DFT results

r2SCAN gives In9Sr2Ba [R-3m, No. 166] a formation energy per atom of -0.43 eV per atom.
r2SCAN+U predicts that PuCs2Cl6 [Fm-3m, No. 225] has a μ_Pu of 3.86 Bohr magnetons.
r2SCAN gives Cu2SrSb2 [P4/nmm, No. 129] a N(E_F) including spin-orbit coupling of 0.29 per eV per atom.
r2SCAN+rVV10 predicts that SnInSr2N [P2_1/m, No. 11] has an occupation n_5s per In atom of 1.1, a normalized first moment of the occupied In 5s projected density of states about E_F of -6.41 eV, an occupation n_5p per In atom of 1.9, a normalized first moment of the occupied In 5p projected density of states about E_F of -3.35 eV, an occupation n_5s per Sn atom of 1.5 and a normalized first moment of the occupied Sn 5s projected density of states about E_F of -7.38 eV.
r2SCAN gives Re2W3Ba8O24 [R-3m, No. 166] a NN W–O separation of 1.77 Å, a NN Re–O separation of 1.82 Å and a NN Ba–O separation of 2.54 Å.
r2SCAN gives Zn3AuPtIrZr3 [P-6, No. 174] an average net Bader charge per Zr atom of 1.72 e, an average net Bader charge per Ir atom of -2.04 e, an average net Bader charge per Pt atom of -1.85 e, an average net Bader charge per Au atom of -1.32 e and an average net Bader charge per Zn atom of 0.02 e.
r2SCAN shifted to the HSE06 gap predicts that Na2C3O2 [C2/c, No. 15] has a direct absorption edge (α = 1 μm⁻¹) of 5.20 eV, a calculated absorption edge offset above E_g of 0.11 eV, a direct absorption edge (α = 10 μm⁻¹) of 5.62 eV, an α_direct at λ = 589 nm of 0.00 per μm and an ideal solar cell efficiency for a 0.5 μm thick absorber with direct absorption only of 0.0 %.
r2SCAN predicts that Y2Ni3Al9 [C2/c] has a ρλ figure of merit along the worst transport axis of 38.9 ×10⁻¹⁶ Ω m².
r2SCAN predicts that AgCrTiS4 [P2/m] has an electron effective mass along the b axis of 0.26 m0, an electron effective mass along [10−1] of 1.1 m0 and an effective electron mass at 24° to the a* axis of 27 m0.
r2SCAN gives PdCeP [P6_3/mmc, No. 194] an average Bader volume of Ce of 19.9 Å³, an average Bader volume of Pd of 20.0 Å³ and an average Bader volume of P of 21.4 Å³.
r2SCAN gives LaPtSi2 [Cmcm] an occupation n_3p per Si atom of 2.8 and a normalized first moment of the occupied Si 3p projected density of states about E_F of -3.56 eV.
r2SCAN gives SmRh3B [Pm-3m] an interband contribution to ε_2 at 0.5 eV of 17, an interband contribution to ε_2 at 0.75 eV of 14, an interband contribution to ε_2 at 1 eV of 10, an interband contribution to ε_2 at 1.25 eV of 15, an interband contribution to ε_2 at 1.5 eV of 18 and an interband contribution to ε_2 at 2 eV of 27.
r2SCAN predicts that PdGaAl4 [I41/amd] has an average net Bader charge per Pd atom of -3.82 e, an average net Bader charge per Ga atom of -2.56 e and an average net Bader charge per Al atom of 1.59 e.
r2SCAN+rVV10 gives GaAgP2S6 [C2, No. 5] a modulus of rigidity of 18.7 GPa, an E-modulus of 47.5 GPa, a Poisson ratio (ν) of 0.27, a theoretical density of 3.49 g cm⁻³, a B of 27.4 GPa and a universal anisotropy index A^U of 4.8.
r2SCAN predicts that ZnCa2N [Cmcm, No. 63] has an occupation n_3d per Zn atom of 10, a normalized first moment of the occupied Zn 3d projected density of states about E_F of -7.32 eV, an occupation n_2p per N atom of 4.9 and a normalized first moment of the occupied N 2p projected density of states about E_F of -1.66 eV.
r2SCAN predicts that Sn16Rh4Ba3 [I4/mmm, No. 139] has a plasma frequency of 2.90 eV, a root-mean-square Fermi velocity of 4.34 ×10⁵ m/s, a ρ_0 × λ of 28.1 ×10⁻¹⁶ Ω m², a min. plasma freq. of 2.89 eV, a maximum plasma frequency of 2.91 eV and a product of resistivity and electron mean free path along the most favourable axis of 26.2 ×10⁻¹⁶ Ω m².